Simulation summary

Formula & Space group & Case & Theory & Remark & Result \\
\hline
As1 Ba2 Br2 Cs1 & P-6m2 & biaxially strained by +1.5% in the (0001) plane, cell otherwise fixed & PBE & - & average nearest-neighbor distance 3.473 Å; minimum distance from As to its nearest neighbors 3.314 Å; maximum first-shell As–neighbour separation r$_{max}$ 3.314 Å \\
mu-Nb6Fe7 & R-3m & +2% biaxial strain in the (0001) plane, other dimensions held & SevenNet-l3i5 (machine-learned potential) & - & strain-induced change in total energy 14.13 meV atom⁻¹; mean in-plane normal stress in the tension-positive convention 7.630 GPa \\
La1 Li1 O6 Ti1 Zr1 & P2/m & - & MACE-MPA-0 (machine-learned potential) & without LO-TO splitting & ω$_{max}$(Γ) 764 cm-1 \\
Ni4Cd3Ge3 & P2/m & - & PET-OMat-S (machine-learned potential) & - & polycrystalline shear modulus in the Voigt-Reuss-Hill approximation 40.37 GPa; VRH-averaged elastic modulus E 106.7 GPa \\